At the r2SCAN+rVV10 level, 1-octanethiol adsorbed on amorphous Si3N4 with 4.3 NH2 and 4.3 NH per nm² (2.33 nm² cell) (remark: not checked against measurements; one patch of a glass that a learned potential made; the slab has a lower form) shows a molecular E_ads, negative for exothermic adsorption of -1.03 eV.

At the r2SCAN+rVV10 level, HfI4 adsorbed on a full inhibitor layer of bis(dimethylamino)dimethylsilane (bound by SiMe2(NMe2)2 + H* → SiC4H12N* + C2H7N; 2.1 per nm²), less one molecule per cell, on a-SiO2 with a surface OH coverage of 4.1 per nm² (1.45 nm² of surface per supercell) (remark: not checked against measurements; one patch of a glass that a learned potential made; the reference layer relaxed to a lower form; the slab has a lower form) shows a molecular E_ads, negative for exothermic adsorption of -0.82 eV.

At the rev-vdW-DF2//r2SCAN+rVV10 level, HfCl4 adsorbed on a full inhibitor layer of trimethoxy(phenyl)silane (bound by SiPh(OMe)3 → SiC9H13O3* + ½ H2; 1.3 per nm²), less one molecule per cell, on clean (110) surface of tungsten (1.48 nm² of surface per supercell) (remark: not checked against measurements) shows a molecular E_ads, negative for exothermic adsorption of -2.76 eV.

According to rev-vdW-DF2//r2SCAN+rVV10, trimethylaluminium adsorbed on a full inhibitor layer of bis(dimethylamino)dimethylsilane (bound by SiMe2(NMe2)2 → SiC6H17N2* + ½ H2; 1.9 per nm²) on clean (0001) surface of ruthenium (1.57 nm² of surface per supercell) (remark: not checked against measurements) has a molecular E_ads, negative for exothermic adsorption of -0.93 eV.

At the r2SCAN+rVV10 level, bis(ethylcyclopentadienyl)ruthenium adsorbed on a full inhibitor layer of butyltrihydroxysilane (bound by Si(nBu)(OH)3 → SiC4H11O3* + ½ H2; 5.6 per nm²) on clean (100)-oriented TiN surface (1.78 nm² of surface per supercell) (remark: not checked against measurements; its electronic state is in doubt) shows a molecular E_ads, negative for exothermic adsorption of -0.49 eV.

According to HSE06-D3(BJ)//r2SCAN+rVV10, butanal adsorbed on amorphous HfO2 with 6.7 OH per nm² (1.19 nm² cell) (remark: not checked against measurements; one patch of a glass that a learned potential made) has a molecular E_ads, negative for exothermic adsorption of -1.23 eV.

According to optB88-vdW//r2SCAN+rVV10, 1-hexene adsorbed on clean (111) surface of copper (0.88 nm² of surface per supercell) (remark: not checked against measurements) has a molecular E_ads, negative for exothermic adsorption of -0.75 eV.